When a Mn atom occupying a Ga lattice site in α-Ga₂O₃ in R3̄c (defect charge +1, spin magnetic moment 3 μB) is calculated with HSE06, the distance from Mn to O (the 3 nearest O) is 1.88 Å, the stretching force constant between Mn and O (the 3 nearest O) is 6.9 eV/Å², the distance from Mn to O (the 4th to 6th nearest O) is 1.95 Å and the stretching force constant between Mn and O (the 4th to 6th nearest O) is 4.6 eV/Å².